DFT results

Mn5PtAs2 (P-4m2); r2SCAN+rVV10; energy of the FM state above the lowest magnetic order (collinear or noncollinear) 150 meV per magnetic atom
Mn2CuGa (P4/mmm); r2SCAN meta-GGA; energy of the FM state above the lowest magnetic order (collinear or noncollinear) 18 meV per magnetic atom
WFe2CoP2 (Pmn21, orthorhombic); r2SCAN meta-GGA; energy of the FM state above the lowest magnetic order (collinear or noncollinear) 0.0 meV per magnetic atom
CrWO4 (I41md, tetragonal); r2SCAN+U; energy of the FM state above the lowest magnetic order (collinear or noncollinear) 0.0 meV per magnetic atom
YCo2NiZn2 (Cmmm, orthorhombic); r2SCAN meta-GGA; energy of the FM state above the lowest magnetic order (collinear or noncollinear) 13 meV per magnetic atom
MnIr2B (R3m, rhombohedral); r2SCAN meta-GGA; energy of the FM state above the lowest magnetic order (collinear or noncollinear) 126 meV per magnetic atom